Computed values

Sr3Ir2C (C2/c) was studied in r2SCAN meta-GGA, where its wavelength of the reflectance dip equals 490 nm and its reflectance at the dip equals 37 %.
YMg2 (Fd-3m) was studied in r2SCAN meta-GGA, where its wavelength of the reflectance dip equals 610 nm and its reflectance at the dip equals 43 %.
SrNiSi3 (I4mm) was studied in r2SCAN meta-GGA, where its wavelength of the reflectance dip equals 580 nm and its reflectance at the dip equals 47 %.
Within r2SCAN meta-GGA, Ag2V3TeS6 (Amm2) is found to have a wavelength of the reflectance dip of 400 nm and a reflectance at the dip of 33 %.
Within r2SCAN meta-GGA, Sc5Pd2Pt5 (C2/m) is found to have a wavelength of the reflectance dip of 410 nm and a reflectance at the dip of 34 %.
Sc2RhAu (P4/mmm) was studied in r2SCAN meta-GGA, where its wavelength of the reflectance dip equals 470 nm and its reflectance at the dip equals 27 %.
Within r2SCAN+rVV10, CaLaN (P3m1) is found to have a wavelength of the reflectance dip of 440 nm and a reflectance at the dip of 16 %.
CeAm2O6 (P-3m1) was studied in r2SCAN meta-GGA, where its wavelength of the reflectance dip equals 630 nm and its reflectance at the dip equals 9 %.